First-principles data

Within DD-r2SCAN, an interstitial H atom next to N at the O position in monoclinic hafnium oxide (P2_1/c, #14) (O site surrounded by 3 Hf atoms averaging 2.08 Å away, m_tot(q = +3) = 1 μB, m_tot(q = +2) = 0 μB, q = +2 not in its ground-state configuration) (remark: one charge is never the lowest (negative U); it has rearranged away from the named sites; the pair isn't bound at some charges; the host also self-traps holes; such values missed their lab check) is found to have an Eem for hole capture at q = +2 (vertical, if radiative) of 0.69 eV and a vertical photoionization energy for hole emission from charge state +3 of 3.80 eV.
A zinc–oxygen divacancy in InGaZnO4 (IGZO) (P2/m, #10) (chemically ordered cations, lowest-energy relaxed structure in each charge state) was studied in DD-r2SCAN (remark: not checked against measurements), where its Ω_rel at q = 0 equals -0.1 Å^3, its slope of the defect formation energy versus biaxial strain in the (001) plane (tensile positive) for charge state 0 equals -114 meV/% and its slope of defect formation energy vs. axial tensile strain, uniaxial stress in the [100] direction, q = 0 equals -74 meV/%.
Within scalar-relativistic CCSD(T), an isolated neutral Xe–Os atom pair (lowest electronic state found, relative to the separated-atom limit) (remark: not checked against measurements; lacks spin-orbit coupling, which matters here; less sure, as one determinant describes the pair poorly) is found to have a pair potential V(r) at r = 2.2 Å of 2.504 eV.
the gas-phase dissociative ionization e⁻ + SnH3(OMe) → SnH3 + OCH3⁺ (rearranged) + 2 e⁻ was studied in r2SCAN-D4//ωB97X-D3(BJ) (remark: not checked against measurements), where its thermochemical threshold at 0 K equals 10.46 eV.
the transition state of the gas-phase ligand metathesis of BCl3 with AlI3 yielding BCl2I and AlClI2 (reaction step 1 of 2 on the singlet potential energy surface) was studied in ωB97X-D3(BJ), where its d(Al–Cl) for the bond formed by the reaction equals 2.39 Å and its Mayer bond order for the aluminum–chlorine bond established in the course of the reaction equals 0.52.
hexagonal wurtzite GaN with a cation-site Zn fraction of 8.33% and an anion-site O fraction of 8.33% (fully relaxed Ga44Zn4N44O4 supercell, one special quasi-random structure) was studied in r2SCAN+rVV10 (remark: not checked against measurements), where its lattice parameter a equals 3.182 Å and its lattice parameter c equals 5.180 Å.
Within harmonic transition-state theory on rev-vdW-DF2, the reaction N2H4* + CH3O* → CH3OH* + NH2NH* on N-terminated ε-TaN(10-11) (remark: this method missed its lab check on barriers) is found to have a common logarithm of the rate constant of the forward reaction in s⁻¹ per site, at 200 °C and unit coverages of 2.4, a common logarithm of the rate constant of the forward reaction in s⁻¹ per site, at 300 °C and unit coverages of 4.3, a common logarithm of the rate constant of the forward reaction in s⁻¹ per site, at 400 °C and unit coverages of 5.5 and a base-10 logarithm of the per-site reverse rate constant in s⁻¹ at 300 °C and unit coverages of 6.5.
Substitutional Co in Si (silicon) (defect charge +1, concentration 1e20 cm⁻³, carrier-phonon scattering not included) was studied in HSE06 (partly with r2SCAN force constants) + T-matrix and Boltzmann transport (remark: the same calculation in r2SCAN missed its lab check on dopants that give free carriers; from a small supercell, whose images affect the defect strongly), where its phonon thermal conductivity kph at 300 K for a Casimir length of 20 nm equals 13.3 W/(m K), its phonon thermal conductivity kph at 300 K for a Casimir length of 100 nm equals 25.9 W/(m K) and its phonon thermal conductivity kph at 300 K for a Casimir length of 1000 nm equals 44.3 W/(m K).